## regular Si-N bond near the interface of Si3N4 on Si(001), 0.5 Å into the Si from interface 1, total charge 0, reaction: Si-N + H2O → Si-OH + H-N
r²SCAN+rVV10 results
remark: one path at one site in one model; not checked against measurements
reverse activation energy: 0.59 eV